Computed values

V₂ReMn [P4/mmm, no. 123] | r2SCAN meta-GGA | density 10.50 g/cm³ | energy above competing phases 30 meV/atom | cohesive energy 5.33 eV/atom | states at Fermi level 0.50 per eV per atom